DFT results

r2SCAN predicts that PtY2Si3 (space group #191) has a modulus of rigidity of 74.1 GPa, a tensile modulus of 184 GPa, a Poisson's ratio of 0.24, a calculated density of 6.49 g/cm^3, an incompressibility K of 111 GPa and a Ranganathan–Ostoja-Starzewski anisotropy index of 0.35.

r²SCAN+U gives CsFeF3 (space group C2/c) a modulus of rigidity of 22.1 GPa, a tensile modulus of 58.6 GPa, a Poisson's ratio of 0.33, a calculated density of 5.00 g/cm^3, an incompressibility K of 56.7 GPa and a Ranganathan–Ostoja-Starzewski anisotropy index of 0.24.

r2SCAN gives Zn6FeMn (space group #123) a modulus of rigidity of 51.5 GPa, a tensile modulus of 133 GPa, a Poisson's ratio of 0.29, a calculated density of 7.77 g/cm^3, an incompressibility K of 107 GPa and a Ranganathan–Ostoja-Starzewski anisotropy index of 1.5.

r²SCAN+rVV10 gives Ca4Sr2Sb3F2 (space group #139) a modulus of rigidity of 29.4 GPa, a tensile modulus of 73.1 GPa, a Poisson's ratio of 0.24, a calculated density of 4.17 g/cm^3, an incompressibility K of 47.0 GPa and a Ranganathan–Ostoja-Starzewski anisotropy index of 0.19.

r2SCAN gives tetragonal PdO a modulus of rigidity of 36.4 GPa, a tensile modulus of 102 GPa, a Poisson's ratio of 0.41, a calculated density of 8.13 g/cm^3, an incompressibility K of 172 GPa and a Ranganathan–Ostoja-Starzewski anisotropy index of 2.2. Measurements on PdO (P42/mmc) find a density of 8.3 g/cm³ (tetragonal, 298 K).

r2SCAN gives ZrScP2 (space group #123) a modulus of rigidity of 80.5 GPa, a tensile modulus of 198 GPa, a Poisson's ratio of 0.23, a calculated density of 4.43 g/cm^3, an incompressibility K of 123 GPa and a Ranganathan–Ostoja-Starzewski anisotropy index of 0.64.

r2SCAN gives GaIn4Ag (space group #140) a modulus of rigidity of 4.2 GPa, a tensile modulus of 12.4 GPa, a Poisson's ratio of 0.46, a calculated density of 7.50 g/cm^3, an incompressibility K of 49.7 GPa and a Ranganathan–Ostoja-Starzewski anisotropy index of 14.

r²SCAN+U gives CoLi3NaTeO6 (space group #5) a modulus of rigidity of 57.3 GPa, a tensile modulus of 143 GPa, a Poisson's ratio of 0.25, a calculated density of 4.55 g/cm^3, an incompressibility K of 93.4 GPa and a Ranganathan–Ostoja-Starzewski anisotropy index of 0.70.